Computed values

optB88-vdW run on ScTiNi4 (F-43m) finished: formation energy per atom = -0.44 eV per atom
PET-MAD-S 1.6 (machine-learned potential) run on RbKAgAs (P21/m) finished: formation energy per atom = -0.49 eV per atom
LAK run on CuTl2PS2 (I-4m2) (remark: doubtful: it includes the strain energy of another functional's geometry) finished: formation energy per atom = -0.13 eV per atom
PBEsol run on Au4CaSb2 (R-3m) finished: formation energy per atom = -0.29 eV per atom
optB86b-vdW run on Ga2SSe2 (I41md) (remark: doubtful: it includes the strain energy of another functional's geometry) finished: formation energy per atom = -0.59 eV per atom
vdW-DF3-opt2 run on Ca6AgAuIn4 (I4/mmm) (remark: doubtful: it includes the strain energy of another functional's geometry) finished: formation energy per atom = -0.54 eV per atom
r2SCAN+D3(BJ)-ATM run on MgZn3Si4O12 (C2) (remark: doubtful: it includes the strain energy of another functional's geometry) finished: formation energy per atom = -2.59 eV per atom
r2SCAN run on Sn2PtS6 (P-31m) (remark: doubtful: it includes the strain energy of another functional's geometry) finished: formation energy per atom = -0.52 eV per atom
PET-OMAD-S (machine-learned potential) run on AuAgSn (F-43m) finished: formation energy per atom = -0.07 eV per atom
PBEsol run on YGaCO (R-3m) finished: formation energy per atom = -1.41 eV per atom
AM05 run on Ti2W3C5 (Amm2) (remark: doubtful: it includes the strain energy of another functional's geometry) finished: formation energy per atom = -0.12 eV per atom
r2SCAN run on LiTaRuSi (F-43m) finished: formation energy per atom = -0.55 eV per atom
r2SCAN run on ZrPdSi (Pnma) finished: formation energy per atom = -1.05 eV per atom
AM05 run on RhPt2Zn4 (I4/mmm) (remark: doubtful: it includes the strain energy of another functional's geometry) finished: formation energy per atom = -0.39 eV per atom
HSE06 run on Sn5Si2C (P3m1) finished: formation energy per atom = 0.46 eV per atom
r2SCAN run on MgBeZn4S6 (P3m1) finished: formation energy per atom = -1.11 eV per atom
MACE-MPA-0 (machine-learned potential) run on BeInAlS4 (I-4) finished: formation energy per atom = -0.88 eV per atom
HSE06 run on CuAl3 (P-3m1) (remark: doubtful: it includes the strain energy of another functional's geometry) finished: formation energy per atom = -0.03 eV per atom
PET-OMat-S (machine-learned potential) run on CuHg2GaSe4 (I-42m) finished: formation energy per atom = -0.32 eV per atom
HSE06+D3(BJ) run on VS2 (P63mc) (remark: doubtful) finished: formation energy per atom = -1.11 eV per atom
PBEsol run on Li2ZnSiS4 (I-42m) finished: formation energy per atom = -1.02 eV per atom
MACE-MPA-0 (machine-learned potential) run on Ba2Lu2O5 (P4/mmm) finished: formation energy per atom = -3.26 eV per atom
vdW-DF3-opt2 run on PtLiAgSb (F-43m) finished: formation energy per atom = -0.34 eV per atom
SG4 run on WMoN (P4/nmm) finished: formation energy per atom = -0.22 eV per atom